DFT results

[RPBE on rescaled r2SCAN geometries] AuAl2 (gold dialuminide) (space group Fm-3m), free-standing 0.21 nm thick (110) film, thickness of 1 atomic plane (remark: this method missed its lab check on elements' work functions): WF = 4.09 eV
[RPBE//rev-vdW-DF2] F-transfer step from adsorbed CF2O to the Rh(100) surface, CF2O* → CFO* + F*: apparent activation barrier, referenced to the gas-phase reactant = 0.30 eV
[r2SCAN+rVV10] monoclinic (P21/c) HfO2 with Ca on 6.25% of the cation sites and Ta on 12.5% of the cation sites, stress-free, one quasi-random Hf26Ta4Ca2O64 cell: mass per unit volume = 9.810 g cm⁻³, effective polar phonon frequency ω_eff = 341 cm-1
[rev-vdW-DF2 on r2SCAN+rVV10 geometries] one cesium atom on free-standing monolayer 1H-MoSe2 with a vacancy of one molybdenum and all its six selenium neighbours (remark: not checked against measurements; the empty opening is metastable; leaving the opening costs more): cross-layer diffusion barrier starting at the landing site = 1.16 eV